DFT results

Compound & Space group & Case & Method & Remark & Result \\
\hline
Al₃BN₂P₂ & P4̄m2, tetragonal & - & MS2 & - & theoretical energy band gap 0.72 eV \\
LaInSe2 & Pmn21 & - & PBEsol & - & directional harmonic mean hole mass ⟨1/mh*⟩⁻¹ 0.267 m_e; arithmetic mean of the Voigt and Reuss shear moduli 31.53 GPa; Young's modulus (Voigt–Reuss–Hill average) 80.19 GPa; VRH Poisson's ratio 0.272; polycrystalline P-wave velocity 3.900 km s⁻¹ \\
VHfCa₂N₄ & P2/m, monoclinic & with the lattice vectors of Ca₂HfTaN₄ & HSE06 & - & largest local spin magnetic moment μ_spin 0.946 μ_B \\
KSrP & F-43m & - & r²SCAN & - & unit-cell edge length a 7.410 Å; density 2.574 g/cm^3; average nearest-neighbour interatomic distance 3.209 Å \\
ZnLi₂AsS₄ & I4̄2m, tetragonal & - & r²SCAN & - & V/N 20.5 Å³ per atom \\
Ga₃Ru₄Zr & P4/mmm, tetragonal & - & r2SCAN+rVV10 & - & theoretical energy band gap 0.00 eV \\
KRbCrH5 & Pmmm & - & PBEsol & not the ground state; doubtful & average electron effective mass 0.68 m_e \\
PbSc₂Ge & Pm, monoclinic & - & BEEF-vdW & - & V/N 22.8 Å³ per atom \\